At the PBEsol ΔSCF on r2SCAN+rVV10 geometries level, a surface Ir atom (bonded to 9 Ir, and to Cl of the adsorbate; level with the adsorbate-free surface's top heavy atom; one of 4 alike) beside reacted SiMe2Cl2 (split into C2H6ClSi (on Ir) and Cl (on Ir)) on bare Ir(111) (coverage 0.98 per nm²) (remark: its lab check passed, but had no case like this; other products may be lower) shows an Ir 4f7/2 BE (vs. E_F, one-point calibration to experiment) of 60.45 eV and an Ir 4f7/2 binding energy shift relative to the substrate peak of -0.36 eV.